ScPd2Sb [Fm-3m] by MACE-MPA-0 (machine-learned potential) (remark: without LO-TO splitting) -> highest phonon wavenumber at q = 0 (without LO–TO splitting) 170 cm^-1
Mg2CoAs2O8 [P-1] by PET-OMat-S (machine-learned potential) (remark: without LO-TO splitting) -> highest phonon wavenumber at q = 0 (without LO–TO splitting) 838 cm^-1
HfTa2VC3 [R3m] by MACE-MPA-0 (machine-learned potential) (remark: without LO-TO splitting) -> highest phonon wavenumber at q = 0 (without LO–TO splitting) 665 cm^-1
C2H4O2SSe [Pc] by PET-OMat-S+D3(BJ) (machine-learned potential) (remark: without LO-TO splitting) -> highest phonon wavenumber at q = 0 (without LO–TO splitting) 3118 cm^-1